the Pt(111)/w-Al0.67Sc0.33N(0001)/Pt(111) capacitor in short circuit (8 cation planes thick, ordered alloy with zigzag chains of the rarer cation, fcc Pt strained to fit the film, abrupt single-domain model, with 2/3 N added for each outermost cation at its top interface, polarized toward the top interface) was studied in PBEsol on r2SCAN+rVV10 geometries (remark: not checked against measurements; includes any change in the interface's reconstruction), where its energy change from the stoichiometric interface (relative to N2 at 0 K, uncorrected) equals 0.50 eV per N added.